Ba2ScGaO4F2 in I4/mmm
functional: LDA
static dielectric constant: 22.9

BaSrZrTiO6 in F-43m
functional: PBE
static dielectric constant: 346.2